Computed values

| formula | symmetry | system | method | result |
|---|---|---|---|---|
| FeNi | Pm-3m | in the unit cell of FePd | DFT (PBEsol) | mean distance to the nearest neighbour 2.597 Å; mean distance from the Ni site to its 8 nearest neighbours 2.597 Å |
| AgSnAs | P42/mmc | in the unit cell of AgPbAs | DFT (PBEsol) | mean distance to the nearest neighbour 2.623 Å; mean distance from the Sn site to its 4 nearest neighbours 2.986 Å |
| Pt2NBr | P-4m2 | in the unit cell of Pt2NI | DFT (PBEsol) | mean distance to the nearest neighbour 2.217 Å; mean distance from the Br site to its 4 nearest neighbours 2.634 Å |
| TiBi2S6 | Fdd2 | ε_biax = +1.5% in the (001) plane, all other strains zero | DFT (PBE) | mean distance to the nearest neighbour 2.252 Å; shortest distance from Bi to its first shell of neighbours 2.510 Å; longest distance from Bi to its first shell of neighbours 2.715 Å |
| BaHf3O6 | R32 | on the lattice of BaTi3O6 | DFT (PBEsol) | mean distance to the nearest neighbour 2.042 Å; mean distance from the Hf site to its first shell of neighbours 2.010 Å |
| cadmium indate | Fd-3m | in the unit cell of ZnIn2O4 | DFT (PBE) | mean distance to the nearest neighbour 2.148 Å; mean distance from the Cd site to its 4 nearest neighbours 2.144 Å |
| TiGe | P63mc | on the lattice of SnGe | DFT (PBE) | mean distance to the nearest neighbour 2.670 Å; mean distance from the Ti site to its 4 nearest neighbours 2.686 Å |
| PbGe5C6 | P3m1 | on the lattice of PbSi5C6 | DFT (PBEsol) | mean distance to the nearest neighbour 1.926 Å; mean distance from the Ge site to its 4 nearest neighbours 1.931 Å |
| InScO3 | P3m1 | in the unit cell of YScO3 | DFT (PBE) | mean distance to the nearest neighbour 2.177 Å; mean distance from the In site to its 7 nearest neighbours 2.345 Å |
| WMoO6 | P21 | ε_biax = +2% in the (001) plane, all other strains zero | DFT (PBEsol) | mean distance to the nearest neighbour 1.793 Å; shortest distance from O to its first shell of neighbours 1.731 Å; longest distance from O to its first shell of neighbours 2.103 Å |
| SbB3N4 | Imm2 | in the unit cell of AlB3N4 | r2SCAN+D3(BJ) | mean distance to the nearest neighbour 1.482 Å; mean distance from the Sb site to its 3 nearest neighbours 1.809 Å |
| Mg2Cd2SiGeO8 | Imm2 | on the lattice of Mg2Zn2SiGeO8 | DFT (PBEsol) | mean distance to the nearest neighbour 1.795 Å; mean distance from the Cd site to its 6 nearest neighbours 2.172 Å |
| 2H-zinc sulfide | - | ε_biax = +2.4% in the (0001) plane, all other strains zero | DFT (PBE) | mean distance to the nearest neighbour 2.386 Å; shortest distance from Zn to its first shell of neighbours 2.386 Å; longest distance from Zn to its first shell of neighbours 2.400 Å |
| ZnMnTe2 | Cm | in the unit cell of CdMnTe2 | DFT (PBEsol) | mean distance to the nearest neighbour 2.713 Å; mean distance from the Zn site to its 4 nearest neighbours 2.722 Å |
| Sn2SSe | P4/mmm | in the unit cell of Cd2SSe | DFT (PBE) | mean distance to the nearest neighbour 2.814 Å; mean distance from the Sn site to its 6 nearest neighbours 2.815 Å |
| baddeleyite (zirconia) | - | ε_biax = +1.6% in the (010) plane, all other strains zero | DFT (PBEsol) | mean distance to the nearest neighbour 2.090 Å; shortest distance from Zr to its first shell of neighbours 2.053 Å; longest distance from Zr to its first shell of neighbours 2.303 Å |